Simulation summary

compound, system, functional, remark, result
isolated system of one neutral potassium atom and one neutral lead atom, "lowest-lying state found, central collision (b = 0), energy in the centre-of-mass frame", scalar-relativistic LDA, not checked against measurements, distance of closest approach r_0 at E = 300 eV 0.886 Å; distance of closest approach r_0 at E = 1000 eV 0.639 Å; distance of closest approach r_0 at E = 3000 eV 0.448 Å
isolated system of one neutral aluminum atom and one neutral zirconium atom, "lowest-lying state found, central collision (b = 0), energy in the centre-of-mass frame", scalar-relativistic LDA, not checked against measurements, distance of closest approach r_0 at E = 1 eV 1.851 Å; distance of closest approach r_0 at E = 3 eV 1.738 Å; distance of closest approach r_0 at E = 10 eV 1.531 Å; distance of closest approach r_0 at E = 30 eV 1.290 Å; distance of closest approach r_0 at E = 100 eV 1.008 Å; distance of closest approach r_0 at E = 300 eV 0.734 Å
isolated system of one neutral arsenic atom and one neutral indium atom, "lowest-lying state found, central collision (b = 0), energy in the centre-of-mass frame", scalar-relativistic Hartree-Fock, not checked against measurements, distance of closest approach r_0 at E = 1000 eV 0.651 Å; distance of closest approach r_0 at E = 3000 eV 0.4646 Å
isolated system of one neutral vanadium atom and one neutral barium atom, "lowest-lying state found, central collision (b = 0), energy in the centre-of-mass frame", scalar-relativistic CCSD(T), not checked against measurements, distance of closest approach r_0 at E = 100 eV 1.125 Å; distance of closest approach r_0 at E = 1000 eV 0.616 Å; distance of closest approach r_0 at E = 3000 eV 0.4385 Å
isolated system of one neutral cobalt atom and one neutral rhenium atom, "lowest-lying state found, central collision (b = 0), energy in the centre-of-mass frame", scalar-relativistic LDA, "not checked against measurements; lacks spin-orbit coupling, which matters here", distance of closest approach r_0 at E = 1 eV 1.576 Å; distance of closest approach r_0 at E = 3 eV 1.524 Å; distance of closest approach r_0 at E = 10 eV 1.408 Å; distance of closest approach r_0 at E = 30 eV 1.252 Å; distance of closest approach r_0 at E = 100 eV 1.046 Å
pair of neutral Xe atoms in vacuum, "lowest-lying state found, central collision (b = 0), energy in the centre-of-mass frame", scalar-relativistic ωB97M-V, the same calculation in r2SCAN missed its lab check on noble gases' repulsion below 80 eV, distance of closest approach r_0 at E = 1000 eV 0.757 Å; distance of closest approach r_0 at E = 3000 eV 0.540 Å
isolated system of one neutral boron atom and one neutral platinum atom, "lowest-lying state found, central collision (b = 0), energy in the centre-of-mass frame", scalar-relativistic PBE0, not checked against measurements, distance of closest approach r_0 at E = 300 eV 0.626 Å; distance of closest approach r_0 at E = 1000 eV 0.4234 Å; distance of closest approach r_0 at E = 3000 eV 0.2773 Å
isolated system of one neutral neon atom and one neutral technetium atom, "lowest-lying state found, central collision (b = 0), energy in the centre-of-mass frame", scalar-relativistic Hartree-Fock, not checked against measurements, distance of closest approach r_0 at E = 1 eV 2.222 Å; distance of closest approach r_0 at E = 3 eV 1.831 Å; distance of closest approach r_0 at E = 10 eV 1.509 Å; distance of closest approach r_0 at E = 30 eV 1.222 Å; distance of closest approach r_0 at E = 100 eV 0.916 Å; distance of closest approach r_0 at E = 300 eV 0.681 Å
an isolated pair of neutral Re and Hg atoms, "lowest electronic state found, head-on collision, by centre-of-mass energy", scalar-relativistic CCSD(T), "not checked against measurements; lacks spin-orbit coupling, which matters here", distance of closest approach r_0 at E = 1 eV 2.438 Å; distance of closest approach r_0 at E = 3 eV 2.180 Å; distance of closest approach r_0 at E = 100 eV 1.277 Å
isolated system of one neutral helium atom and one neutral technetium atom, "lowest-lying state found, central collision (b = 0), energy in the centre-of-mass frame", scalar-relativistic MP2, not checked against measurements, distance of closest approach r_0 at E = 1 eV 1.927 Å; distance of closest approach r_0 at E = 3 eV 1.446 Å; distance of closest approach r_0 at E = 10 eV 1.119 Å; distance of closest approach r_0 at E = 30 eV 0.878 Å; distance of closest approach r_0 at E = 100 eV 0.631 Å; distance of closest approach r_0 at E = 300 eV 0.4421 Å
an isolated pair of neutral Mo and Ag atoms, "lowest electronic state found, head-on collision, by centre-of-mass energy", scalar-relativistic Hartree-Fock, not checked against measurements, distance of closest approach r_0 at E = 1 eV 2.334 Å; distance of closest approach r_0 at E = 3 eV 2.100 Å; distance of closest approach r_0 at E = 10 eV 1.791 Å; distance of closest approach r_0 at E = 30 eV 1.483 Å; distance of closest approach r_0 at E = 100 eV 1.168 Å; distance of closest approach r_0 at E = 300 eV 0.924 Å
isolated system of one neutral lithium atom and one neutral bismuth atom, "lowest-lying state found, central collision (b = 0), energy in the centre-of-mass frame", scalar-relativistic PBE0, "not checked against measurements; lacks spin-orbit coupling, which matters here", distance of closest approach r_0 at E = 1 eV 1.894 Å; distance of closest approach r_0 at E = 3 eV 1.708 Å; distance of closest approach r_0 at E = 10 eV 1.386 Å; distance of closest approach r_0 at E = 30 eV 1.090 Å; distance of closest approach r_0 at E = 100 eV 0.806 Å
isolated system of one neutral helium atom and one neutral tantalum atom, "lowest-lying state found, central collision (b = 0), energy in the centre-of-mass frame", scalar-relativistic CCSD(T), not checked against measurements, distance of closest approach r_0 at E = 300 eV 0.4689 Å; distance of closest approach r_0 at E = 1000 eV 0.2959 Å; distance of closest approach r_0 at E = 3000 eV 0.1822 Å
isolated system of one neutral silver atom and one neutral tellurium atom, "lowest-lying state found, central collision (b = 0), energy in the centre-of-mass frame", scalar-relativistic PBE0, not checked against measurements, distance of closest approach r_0 at E = 1000 eV 0.723 Å; distance of closest approach r_0 at E = 3000 eV 0.523 Å
isolated system of one neutral hydrogen atom and one neutral iridium atom, "lowest-lying state found, central collision (b = 0), energy in the centre-of-mass frame", scalar-relativistic Hartree-Fock, "not checked against measurements; lacks spin-orbit coupling, which matters here", distance of closest approach r_0 at E = 1 eV 1.185 Å; distance of closest approach r_0 at E = 3 eV 1.101 Å; distance of closest approach r_0 at E = 10 eV 0.943 Å; distance of closest approach r_0 at E = 30 eV 0.756 Å; distance of closest approach r_0 at E = 100 eV 0.547 Å
isolated system of one neutral helium atom and one neutral tungsten atom, "lowest-lying state found, central collision (b = 0), energy in the centre-of-mass frame", scalar-relativistic CCSD(T), not checked against measurements, distance of closest approach r_0 at E = 300 eV 0.4711 Å; distance of closest approach r_0 at E = 1000 eV 0.2973 Å; distance of closest approach r_0 at E = 3000 eV 0.1828 Å